Relaxed structures from a DFT study of Cd on In's site at the In core of the 90° Shockley partial in InP (F-43m)

They can include metastable forms and reference structures, such as a clean host or a free molecule. Learned potentials proposed many of the starting structures, and made any amorphous part.

The defect in the dipole's cell (CdIn287P288, charge -1), relaxed in r2SCAN:
576
Lattice="20.4103 -20.5032 0.021 22.9027 20.5032 -0.0398 0 0 16.707" pbc="T T T"
P 11.418 -10.665 0.023
In 21.092 -9.824 0.004
P 21.137 -7.263 0.003
P 28.3 -7.261 -0.001
In 8.953 -6.361 0.016
In 23.547 -6.4 0
In 30.701 -6.436 0.023
P 30.781 -3.866 0.009
P 37.691 -3.932 0
P 8.854 -3.81 0.015
P 23.695 -3.837 -0.004
In 3.965 -2.973 0.006
In 18.93 -2.983 -0.003
P 19.368 -0.45 -0.009
In 1.11 0.428 0.002
In 8.186 0.418 0.035
P 36.875 2.936 -0.007
P 22.075 2.991 -0.01
In 17.374 3.895 -0.008
In 24.489 3.867 -0.013
P 17.439 6.44 0.005
P 24.6 6.422 -0.006
P 31.884 6.363 0.039
In 19.826 7.279 -0.004
In 27.019 7.269 0
In 34.307 7.256 -0.006
P 12.643 9.783 -0.011
P 19.841 9.832 0.003
P 27.054 9.829 -0.006
In 15.035 10.617 0.034
In 22.234 10.693 -0.009
In 29.473 10.689 0.008
P 29.441 13.25 -0.015
P 22.183 13.251 -0.015
In 17.388 14.021 -0.003
In 24.587 14.107 -0.021
In 19.637 17.492 -0.031
P 3.532 -0.438 0.067
In 31.867 3.784 0.114
P 15.004 13.169 0.088
In 14.543 0.576 0.178
In 33.183 -3.09 0.288
P 33.932 -0.617 0.902
In 12.051 0.617 1.43
P 36.004 -0.629 1.743
P 12.754 -3.715 1.93
In 12.674 -6.289 2.03
P 30.052 -0.498 2.006
In 25.389 0.447 1.991
In 40.848 0.449 2.039
P 11.415 3.012 2.018
In 13.753 3.92 2.033
In 23.225 17.513 2.049
P 22.84 20.058 2.047
P 17.62 -17.506 2.089
In 20.035 -16.648 2.095
P 19.913 -14.094 2.093
P 27.087 -14.068 2.066
In 15.031 -13.263 2.098
In 22.324 -13.245 2.093
P 15.037 -10.685 2.094
P 22.287 -10.686 2.088
P 29.442 -10.676 2.071
In 31.853 -9.908 2.092
In 10.216 -9.756 2.116
In 17.466 -9.822 2.095
In 24.689 -9.826 2.09
P 31.843 -7.364 2.092
P 17.518 -7.256 2.099
P 24.721 -7.268 2.086
P 10.233 -7.173 2.103
In 19.945 -6.403 2.092
In 27.12 -6.424 2.086
P 27.227 -3.863 2.076
P 5.222 -3.814 2.106
P 20.1 -3.842 2.096
In 36.513 -3.143 2.103
In 22.523 -2.967 2.079
In 29.623 -3.041 2.094
In 7.647 -2.905 2.139
In 15.279 -2.919 2.058
P 15.907 -0.437 2.114
P 22.95 -0.426 2.058
In 4.791 0.438 2.131
In 18.276 0.427 2.106
P 4.378 2.978 2.062
P 18.508 2.984 2.083
P 25.711 2.995 2.062
In 35.544 3.723 2.08
In 28.164 3.827 2.073
In 6.758 3.879 2.058
In 20.896 3.853 2.083
P 35.508 6.32 2.069
P 21.005 6.411 2.086
P 28.244 6.394 2.082
P 13.831 6.462 2.087
In 30.677 7.244 2.132
In 9.077 7.275 2.056
In 16.229 7.251 2.094
In 23.402 7.281 2.084
P 16.243 9.801 2.116
P 23.436 9.841 2.082
P 30.707 9.824 2.096
In 18.63 10.656 2.093
In 25.846 10.701 2.082
P 18.584 13.212 2.094
P 25.812 13.261 2.072
In 20.969 14.085 2.076
In 28.229 14.132 2.077
P 20.837 16.642 2.058
In 34.223 -6.545 2.223
P 7.241 -0.374 2.252
P 33.034 2.885 2.251
P 34.165 -4.004 2.409
In 32.354 0.416 2.651
P 12.308 -0.405 3.835
In 28.832 0.429 4.038
In 37.085 0.427 3.992
In 11.647 -2.862 4.089
P 26.448 -0.438 4.13
P 39.563 -0.437 4.056
P 14.915 2.979 4.116
P 36.847 2.97 4.149
P 7.869 3.103 4.144
In 39.288 3.84 4.13
Cd 10.27 3.939 4.12
P 10.252 6.476 4.122
P 24.437 16.651 4.142
In 19.638 17.527 4.134
P 21.224 -17.518 4.181
In 23.633 -16.666 4.184
P 16.276 -14.104 4.18
P 23.51 -14.109 4.179
In 25.913 -13.262 4.173
In 18.699 -13.247 4.179
P 11.422 -10.677 4.195
P 18.678 -10.687 4.177
P 25.856 -10.704 4.174
In 28.255 -9.878 4.17
In 13.836 -9.762 4.172
In 21.094 -9.833 4.176
P 21.141 -7.273 4.174
P 28.247 -7.331 4.175
P 13.861 -7.18 4.151
In 30.659 -6.598 4.187
In 16.312 -6.36 4.183
In 23.546 -6.404 4.171
In 9.033 -6.226 4.194
P 30.641 -4.071 4.166
P 37.704 -3.903 4.204
P 16.431 -3.799 4.189
P 23.687 -3.846 4.166
P 9.068 -3.625 4.199
In 3.94 -2.984 4.184
In 18.897 -2.961 4.177
In 26.091 -2.985 4.162
P 3.541 -0.444 4.174
P 19.364 -0.431 4.234
In 1.139 0.436 4.151
In 14.702 0.411 4.185
In 21.792 0.437 4.176
P 29.358 2.949 4.184
P 22.09 2.989 4.164
In 17.298 3.827 4.161
In 24.504 3.859 4.154
P 17.405 6.388 4.18
P 24.617 6.421 4.165
P 31.88 6.354 4.244
In 19.796 7.246 4.172
In 34.311 7.241 4.164
In 12.621 7.281 4.169
In 27.035 7.284 4.166
P 12.647 9.83 4.174
P 19.827 9.804 4.177
P 27.081 9.852 4.165
In 15.049 10.613 4.211
In 22.22 10.677 4.171
In 29.503 10.738 4.175
P 22.174 13.235 4.164
P 29.511 13.318 4.159
In 17.394 14.043 4.189
In 24.576 14.096 4.158
In 31.85 3.775 4.333
P 15.028 13.155 4.265
In 8.353 0.614 4.387
In 32.927 -3.128 4.489
P 32.255 -0.636 5.128
In 10.849 0.625 5.644
P 30.176 -0.631 5.949
P 36.122 -0.502 6.137
In 40.82 0.434 6.147
In 29.584 -3.127 6.239
In 25.361 0.462 6.246
P 11.438 3.039 6.188
In 13.802 3.837 6.232
In 20.887 3.839 6.247
In 6.757 3.872 6.233
In 28.13 3.858 6.245
P 13.829 6.404 6.232
In 9.079 7.27 6.197
P 25.802 13.243 6.244
In 20.97 14.094 6.249
In 28.217 14.109 6.24
P 20.833 16.654 6.226
In 23.222 17.525 6.227
P 22.848 20.074 6.193
P 17.596 -17.517 6.262
In 20.018 -16.662 6.267
P 19.902 -14.104 6.27
P 27.086 -14.072 6.276
In 22.316 -13.255 6.267
In 15.073 -13.22 6.268
P 15.053 -10.654 6.256
P 22.278 -10.694 6.267
P 29.443 -10.678 6.268
In 31.849 -9.886 6.284
In 10.219 -9.76 6.281
In 17.481 -9.812 6.263
In 24.68 -9.835 6.258
P 17.531 -7.254 6.255
P 24.707 -7.278 6.263
P 31.843 -7.34 6.3
P 10.232 -7.176 6.278
In 27.109 -6.452 6.265
In 19.955 -6.403 6.261
In 12.672 -6.29 6.263
P 27.191 -3.896 6.261
P 5.201 -3.844 6.263
P 20.107 -3.847 6.253
P 12.74 -3.71 6.271
In 36.505 -3.051 6.277
In 22.529 -2.976 6.257
In 7.615 -2.914 6.266
In 15.245 -2.904 6.299
P 6.991 -0.436 6.32
P 22.957 -0.437 6.261
In 4.628 0.43 6.299
In 18.114 0.434 6.305
P 4.368 2.984 6.268
P 18.484 2.979 6.253
P 25.692 3.006 6.254
In 35.637 3.846 6.279
P 20.999 6.401 6.258
P 28.234 6.417 6.263
P 35.557 6.406 6.254
In 16.215 7.237 6.269
In 23.4 7.267 6.251
In 30.664 7.271 6.307
P 16.241 9.791 6.297
P 23.433 9.828 6.256
P 30.702 9.843 6.271
In 18.63 10.644 6.266
In 25.843 10.684 6.252
P 18.593 13.198 6.266
In 34.233 -6.535 6.367
P 15.654 -0.369 6.41
P 33.218 2.94 6.432
P 34.19 -3.988 6.486
In 33.843 0.464 6.823
P 10.575 -0.438 8.025
In 29.13 0.436 8.191
In 37.359 0.404 8.17
In 25.9 -13.208 8.34
In 28.275 -9.819 8.347
P 13.895 -7.228 8.326
In 16.336 -6.391 8.348
P 16.485 -3.839 8.342
P 23.696 -3.838 8.348
In 18.929 -2.983 8.348
In 26.102 -2.96 8.342
In 11.268 -2.894 8.265
P 39.744 -0.454 8.28
P 19.365 -0.45 8.34
P 26.646 -0.431 8.26
In 21.767 0.442 8.327
P 36.875 2.936 8.347
P 7.932 2.985 8.317
P 22.075 2.991 8.341
P 29.393 2.978 8.311
P 15.016 3.11 8.34
In 10.309 3.875 8.261
In 24.488 3.867 8.339
In 39.29 3.854 8.325
P 10.247 6.432 8.296
P 24.6 6.422 8.347
In 12.647 7.234 8.316
In 19.829 7.281 8.349
In 34.307 7.256 8.347
P 12.644 9.783 8.337
P 27.053 9.829 8.348
In 22.235 10.694 8.344
P 29.44 13.249 8.339
P 22.183 13.252 8.339
In 17.388 14.021 8.35
In 24.588 14.108 8.332
P 24.455 16.663 8.315
In 19.637 17.493 8.322
P 21.207 -17.521 8.361
In 23.607 -16.659 8.365
P 16.279 -14.091 8.361
P 23.509 -14.098 8.359
In 18.703 -13.238 8.36
P 11.418 -10.665 8.376
P 18.675 -10.677 8.357
P 25.871 -10.654 8.351
In 13.844 -9.795 8.351
In 21.092 -9.825 8.354
P 21.138 -7.263 8.355
P 28.3 -7.262 8.357
In 8.952 -6.363 8.37
In 23.548 -6.401 8.353
In 30.701 -6.436 8.376
P 30.781 -3.866 8.363
P 37.692 -3.932 8.353
P 8.851 -3.813 8.369
In 3.966 -2.974 8.359
P 3.529 -0.439 8.419
In 1.107 0.428 8.357
In 8.189 0.415 8.386
In 17.384 3.9 8.353
P 17.441 6.445 8.356
P 31.884 6.363 8.393
In 27.019 7.268 8.353
P 19.842 9.833 8.357
In 15.035 10.617 8.383
In 29.472 10.689 8.361
P 15.004 13.17 8.441
In 14.54 0.602 8.545
In 31.867 3.784 8.466
In 33.183 -3.09 8.642
P 33.932 -0.618 9.255
In 12.048 0.601 9.809
P 36.004 -0.63 10.097
P 12.757 -3.719 10.282
In 25.39 0.448 10.342
P 17.617 -17.507 10.444
P 19.911 -14.093 10.447
P 27.08 -14.061 10.419
In 22.321 -13.242 10.444
P 15.036 -10.685 10.446
P 22.284 -10.684 10.442
P 29.444 -10.683 10.43
In 31.856 -9.909 10.439
In 17.465 -9.823 10.447
In 24.686 -9.824 10.442
P 31.842 -7.366 10.446
P 24.719 -7.266 10.44
In 19.945 -6.404 10.444
In 27.119 -6.422 10.44
In 12.676 -6.293 10.383
P 27.226 -3.861 10.43
P 20.101 -3.843 10.447
In 22.524 -2.967 10.431
In 29.622 -3.041 10.448
In 15.282 -2.924 10.41
P 30.052 -0.498 10.36
P 22.952 -0.426 10.408
In 40.846 0.448 10.394
P 4.389 2.979 10.424
P 11.422 3.04 10.374
P 18.517 2.982 10.439
P 25.712 2.995 10.415
In 35.543 3.723 10.433
In 28.164 3.827 10.425
In 6.76 3.892 10.377
In 13.784 3.936 10.398
In 20.904 3.854 10.438
P 35.507 6.32 10.422
P 21.006 6.412 10.439
P 28.245 6.395 10.435
P 13.835 6.473 10.432
In 9.067 7.273 10.374
In 16.239 7.256 10.445
In 23.404 7.282 10.438
P 23.437 9.841 10.436
P 30.707 9.824 10.45
In 18.631 10.658 10.447
In 25.847 10.701 10.435
P 18.584 13.212 10.448
P 25.813 13.262 10.425
In 20.969 14.085 10.43
In 28.229 14.133 10.43
P 20.836 16.641 10.412
In 23.224 17.512 10.403
P 22.837 20.057 10.401
In 20.03 -16.648 10.45
In 15.031 -13.264 10.451
In 10.217 -9.757 10.47
P 17.518 -7.257 10.45
P 10.233 -7.174 10.456
P 5.223 -3.813 10.46
In 36.512 -3.144 10.456
In 7.648 -2.907 10.492
P 15.908 -0.44 10.463
In 4.783 0.433 10.483
In 18.279 0.425 10.458
In 30.677 7.244 10.486
P 16.242 9.805 10.468
In 34.222 -6.546 10.575
P 7.235 -0.372 10.604
P 33.033 2.885 10.604
P 34.165 -4.005 10.762
In 32.353 0.416 11.005
P 12.323 -0.417 12.203
In 37.083 0.426 12.346
In 11.651 -2.878 12.442
P 39.561 -0.439 12.41
In 28.832 0.43 12.392
P 21.225 -17.518 12.535
In 23.63 -16.661 12.537
P 16.274 -14.104 12.533
P 23.505 -14.106 12.533
In 25.905 -13.256 12.526
In 18.697 -13.246 12.533
P 11.422 -10.678 12.549
P 18.676 -10.686 12.531
P 25.852 -10.701 12.528
In 28.251 -9.879 12.524
In 13.836 -9.765 12.526
In 21.091 -9.831 12.53
P 21.139 -7.271 12.528
P 28.246 -7.333 12.528
P 13.863 -7.183 12.505
In 30.659 -6.599 12.541
In 16.314 -6.364 12.535
In 23.544 -6.403 12.525
In 9.034 -6.228 12.547
P 30.641 -4.072 12.52
P 16.437 -3.803 12.539
P 23.686 -3.845 12.519
In 3.94 -2.985 12.538
In 18.902 -2.964 12.53
In 26.09 -2.983 12.515
P 3.536 -0.445 12.528
P 26.447 -0.435 12.483
In 1.134 0.435 12.505
In 14.719 0.402 12.541
In 21.797 0.437 12.528
P 29.358 2.95 12.537
P 14.925 2.973 12.473
P 22.096 2.989 12.519
P 36.844 2.97 12.503
P 7.869 3.109 12.495
In 17.311 3.828 12.516
In 39.284 3.84 12.484
In 10.264 3.939 12.465
In 24.509 3.859 12.508
P 17.406 6.388 12.534
P 24.618 6.422 12.518
P 10.25 6.483 12.474
In 19.799 7.247 12.526
In 34.311 7.24 12.518
In 12.649 7.278 12.523
In 27.036 7.285 12.52
P 12.637 9.822 12.528
P 19.826 9.804 12.531
P 27.082 9.853 12.519
In 22.22 10.677 12.524
In 29.504 10.739 12.529
P 22.174 13.235 12.517
P 29.511 13.319 12.512
In 17.39 14.039 12.542
In 24.576 14.096 12.511
P 24.437 16.65 12.496
In 19.636 17.524 12.487
P 37.702 -3.906 12.558
P 9.069 -3.625 12.552
P 19.371 -0.434 12.583
P 31.88 6.354 12.597
In 15.045 10.606 12.565
P 15.024 13.149 12.618
In 8.361 0.592 12.73
In 31.85 3.775 12.687
In 32.927 -3.129 12.842
P 32.254 -0.637 13.481
In 10.849 0.593 13.998
P 30.176 -0.631 14.302
P 36.121 -0.503 14.491
In 40.818 0.433 14.501
P 11.426 3.04 14.522
P 22.847 20.073 14.547
P 17.594 -17.518 14.614
In 20.014 -16.661 14.618
P 19.9 -14.103 14.623
P 27.08 -14.067 14.629
In 22.313 -13.252 14.623
In 15.072 -13.22 14.623
P 15.053 -10.655 14.611
P 22.275 -10.692 14.62
P 29.446 -10.685 14.616
In 31.85 -9.887 14.645
In 10.219 -9.761 14.635
In 17.481 -9.813 14.618
In 24.677 -9.833 14.614
P 17.531 -7.254 14.61
P 24.705 -7.276 14.616
P 10.233 -7.176 14.632
In 19.954 -6.403 14.615
In 27.107 -6.449 14.617
In 12.675 -6.295 14.617
P 27.189 -3.894 14.614
P 5.204 -3.841 14.617
P 20.107 -3.847 14.609
P 12.747 -3.715 14.622
In 29.583 -3.127 14.592
In 36.504 -3.053 14.63
In 22.529 -2.975 14.611
In 7.617 -2.912 14.62
In 15.254 -2.912 14.65
P 22.958 -0.437 14.616
In 25.361 0.463 14.6
P 4.38 2.984 14.611
P 18.491 2.977 14.607
P 25.694 3.007 14.609
In 13.819 3.846 14.581
In 20.892 3.84 14.601
In 35.636 3.846 14.633
In 6.761 3.883 14.62
In 28.131 3.858 14.599
P 13.829 6.407 14.595
P 21 6.401 14.612
P 28.235 6.418 14.617
P 35.556 6.406 14.608
In 16.221 7.237 14.626
In 9.069 7.266 14.585
In 23.401 7.268 14.605
P 23.434 9.828 14.609
P 30.703 9.843 14.624
In 18.629 10.643 14.62
In 25.844 10.686 14.606
P 18.591 13.197 14.62
P 25.804 13.245 14.597
In 20.969 14.092 14.602
In 28.219 14.111 14.594
P 20.832 16.652 14.579
In 23.221 17.524 14.581
P 31.842 -7.342 14.654
In 34.233 -6.537 14.722
P 6.994 -0.428 14.667
In 4.625 0.427 14.651
In 18.129 0.431 14.656
In 30.665 7.271 14.661
P 16.238 9.789 14.651
P 34.189 -3.99 14.84
P 15.675 -0.38 14.758
P 33.217 2.94 14.786
In 33.843 0.463 15.177
P 10.57 -0.442 16.366
In 29.13 0.436 16.545
In 37.359 0.404 16.524
In 11.274 -2.897 16.613
P 39.744 -0.454 16.634
P 26.645 -0.431 16.614
In 10.315 3.874 16.65
P 21.208 -17.522 16.707
In 23.608 -16.659 16.713
P 16.279 -14.09 16.715
P 23.51 -14.098 16.709
In 18.703 -13.238 16.715
In 25.901 -13.209 16.709
P 18.675 -10.676 16.712
P 25.871 -10.655 16.702
In 13.845 -9.796 16.706
In 28.275 -9.819 16.699
P 13.896 -7.228 16.682
In 16.336 -6.392 16.704
P 16.486 -3.84 16.7
In 26.101 -2.96 16.697
In 21.769 0.442 16.683
P 7.934 2.988 16.683
P 29.393 2.978 16.666
P 15.009 3.094 16.686
In 39.291 3.854 16.678
P 10.247 6.431 16.664
In 12.646 7.234 16.688
P 24.455 16.663 16.668
